DFT results

formula; case; theory; remark; shortest bond length Rh-Rh [Å]; longest bond length Rh-Rh [Å]; bond length Rh-Ru (to the adsorbate) [Å]
pristine Rh(111); "surface Rh atom (bonded to 9 Rh, and to Ru of the adsorbate; level with the adsorbate-free surface's top heavy atom) beside the adsorbed product of the step Ru(dmbd)(CO)3 → Ru(dmbd)(CO)2* + CO* (dmbd = 2,3-dimethylbutadiene), surface coverage 1.01 nm⁻²"; r2SCAN+rVV10; the product may have lower forms; 2.64; 2.75; 2.61